DFT results

Ti5CN4 (I4/m) (+0.8% biaxial strain in the (001) plane) was studied in CHGNet 0.3.0 (machine-learned potential), where its strain-induced change in total energy equals 1.512 meV/atom and its mean in-plane stress σ∥ (positive = tensile) equals 3.088 GPa.